Calculated properties

[transition-state theory on optB88-vdW//r2SCAN+rVV10] Si0.5Ge0.5(100) terminated with OH on the Si atom and H on the Ge atom of every dimer, on alternate sides of the row, reaction O-H* + MoO2Cl2 → O-MoO2Cl* + HCl, in-plane cell area 1.22 nm², pressure of the gas 10 Pa (remark: r2SCAN+rVV10 missed its lab check on sticking probabilities; a lower, reacted state exists; one random arrangement of the alloy): log10 of the net rate per site in s⁻¹, ignoring competing reactions (150 °C) = 3.2, log10 of the net rate per site in s⁻¹, ignoring competing reactions (250 °C) = 2.4, log10 of the net rate per site in s⁻¹, ignoring competing reactions (350 °C) = 1.9, log10 of the net rate per site in s⁻¹, ignoring competing reactions (450 °C) = 1.5
[transition-state theory on r2SCAN+rVV10] Cu (111), bare, reaction [C6H6N]* + TiI4 → I* + [C6H6N]TiI3 at a full inhibitor layer of aniline (bound by aniline → C6H6N* + ½ H2; 5.4 per nm²), in-plane cell area 1.48 nm², pressure of the gas 10 Pa (remark: not checked against measurements; a lower path may exist; from a constrained structure, not a true saddle; with estimated vibrations): log10 of the prefactor of the reaction from the adsorbed state in s⁻¹ (400 °C) = 13.1, log10 of the rate constant of the reaction from the adsorbed state in s⁻¹ (400 °C) = -35.9
[transition-state theory on ωB97M-V//r2SCAN+rVV10] amorphous Al2O3 with 7.2 OH per nm², carrying the product of O-H* + RuCpEt(CO)2 → O-RuEt(CO)2* + CpH, reaction RuEt(CO)2* + H2 → RuH(CO)2* + C2H6, in-plane cell area 1.11 nm², pressure of the gas 10 Pa (remark: not checked against measurements; a higher saddle may lie on the way; one patch of a glass that a learned potential made; the precursor's own reaction is doubtful; the slab has a lower form): Arrhenius activation energy of the reaction from the adsorbed state (250 °C) = 0.43 eV, log10 of the rate constant of the reaction from the adsorbed state in s⁻¹ (250 °C) = 5.7, log10 of the reverse rate constant in s⁻¹ (250 °C) = 2.4, log10 of the reaction probability per collision (250 °C) = -7.0
[HSE06-D3(BJ)//r2SCAN+rVV10] NH2/NH3-terminated AlN(0001) (75%/25% of top-layer Al sites) after N-H* + MoOF4 → N-MoOF3* + HF, reaction MoOF3* + H2 → MoHF3(OH)*, 1.00 nm² supercell (remark: not checked against measurements; the adsorbed and transition states count from slightly different forms of the surface; the polar slab has an unscreened field; the precursor's own reaction is doubtful; the reference surface relaxed to a lower form): activation barrier (from the adsorbed state) = 1.92 eV
[transition-state theory on optB88-vdW//r2SCAN+rVV10] a-MoO3 with 4.1 OH/nm² (Mo native oxide model), (1-ethyl-1,4-cyclohexadiene)(ethylbenzene)ruthenium adsorbed, in-plane cell area 1.46 nm², pressure of the gas 10 Pa (remark: not checked against measurements; one patch of a glass that a learned potential made): log10 of the equilibrium fractional coverage by the intact molecule, ignoring reactions (250 °C) = 0.0
[r2SCAN+rVV10] Mo (110), bare, reaction C8H17S* + H2 → OctSH + H* at a full inhibitor layer of 1-octanethiol (bound by OctSH → C8H17S* + ½ H2; 5.9 per nm²), 1.54 nm² supercell (remark: this method missed its lab check on layers' densities and losses): reaction energy (from the separated reactants to the adsorbed products) = 0.16 eV, reaction energy (from the separated reactants to the separated products) = 2.83 eV, desorption energy of the gaseous product = 2.67 eV
[transition-state theory on rev-vdW-DF2//r2SCAN+rVV10] Co (0001), bare, MoCl5 adsorbed on a full inhibitor layer of trimethoxy(propyl)silane (bound by Si(nPr)(OMe)3 → SiC6H15O3* + ½ H2; 1.4 per nm²), in-plane cell area 1.47 nm², pressure of the gas 10 Pa (remark: not checked against measurements; with estimated vibrations): log10 of the equilibrium fractional coverage by the intact molecule, ignoring reactions (400 °C) = 0.0
[transition-state theory on r2SCAN+rVV10] non-crystalline HfO2 with 6.7 OH groups per square nanometre and Mo(=NtBu)2(NMe2) grafted onto O by dimethylamine elimination between Mo(=NtBu)2(NMe2)2 and a surface O-H group, reaction Mo(NtBu)2(NMe2)* + H2 → MoH(NtBu)(NHtBu)(NMe2)*, in-plane cell area 2.39 nm², pressure of the gas 10 Pa (remark: not checked against measurements; one patch of a glass that a learned potential made; other bonds change too; the reference surface relaxed to a lower form; with estimated vibrations): Arrhenius activation energy of the reaction from the adsorbed state (250 °C) = 1.27 eV, log10 of the prefactor of the reaction from the adsorbed state in s⁻¹ (250 °C) = 10.2, log10 of the rate constant of the reaction from the adsorbed state in s⁻¹ (250 °C) = -2.0, log10 of the reverse rate constant in s⁻¹ (250 °C) = 2.7, log10 of the forward rate per site in s⁻¹, ignoring the reverse reaction (250 °C) = -9.7
[transition-state theory on optB88-vdW//r2SCAN+rVV10] clean TiN(100) surface, reaction [CH3O3S]* + MoCl5 → Cl* + [CH3O3S]MoCl4* at a full inhibitor layer of methanesulfonic acid (bound by MeSO3H → CH3SO3* + ½ H2; 5.6 per nm²), in-plane cell area 1.78 nm², pressure of the gas 10 Pa (remark: not checked against measurements; from a constrained structure, not a true saddle; the adsorbed precursor is ionized, so this holds only at about one per cell; with estimated vibrations): Arrhenius activation energy of the reaction from the adsorbed state (400 °C) = 4.64 eV, log10 of the rate constant of the reaction from the adsorbed state in s⁻¹ (400 °C) = -23.9
[r2SCAN+rVV10] Si(100)-2×1:H, with a single H on every dimer atom, reaction Mo(NtBu)2(NMe2)2 → MoC12H30N4(H)* (in which the surface's Si-H bond parts, with what it took from the surface in brackets; Mo(NtBu)2(NMe2)2 = bis(tert-butylimido)bis(dimethylamido)molybdenum), 2.36 nm² supercell (remark: this method missed its lab check on barriers; from a constrained structure, not a true saddle): activation barrier (from the adsorbed state) = 0.39 eV, transition-state energy (relative to the separated reactants) = -0.29 eV
[rev-vdW-DF2//r2SCAN+rVV10] bare cubic TaN(100), distorted, reaction butanal → C4H7O* + H* (by C-H scission, with the H going to the surface's N), 1.54 nm² cell (remark: r2SCAN+rVV10 missed its lab check on barriers; its electronic state is in doubt; the ideal slab's distortion is peculiar to this cell): transition-state energy (relative to the separated reactants) = -1.11 eV
[r2SCAN+rVV10] W (110), bare, reaction MoCl5 → MoCl5* (between the inhibitors) at a full inhibitor layer of butanethiol (bound by BuSH → C4H9S* + ½ H2; 6.1 per nm²), less one molecule per cell,, 1.48 nm² supercell (remark: not checked against measurements; the inhibitors move aside, over an unknown barrier; the reference layer relaxed to a lower form; the top may be a constrained point on the way into the layer): transition-state energy (relative to the separated reactants) = -1.63 eV